DFT results

Q: What does r²SCAN+rVV10 give for the etch step (*O)2SiF2 + HF(g) + NH3(g) → (*O)SiF3 + *OH + NH3(g) (HF breaking the Si-O back bond, with NH3 as the proton's relay; once the site has reacted with 1 HF) on (101) face of α-cristobalite SiO$_2$ carrying 4.9 NH$_2$ per nm² (periodic slab with a lateral area of 1.63 nm²) (remark: the surface is metastable, as it has a lower form)?
A: The highest occupied level of the slab (before the step, relative to vacuum) is -6.10 eV and the lowest unoccupied level of the slab (before the step, relative to vacuum) is -0.73 eV.